Computed values

Task: estimate the r²SCAN result for the complex formed by a Hf dopant on an Al site and a N dopant on an O site in rhombohedral perovskite LaAlO$_{3}$ (ground-state structure at each charge state q) (remark: rough, as the host's stress is far from linear; not checked against measurements).
Answer: pressure derivative of the (+2/0) level position above the valence-band maximum -4 meV/GPa and ∂(E$_{CBM}$ − ε(+2/0))/∂P -2 meV/GPa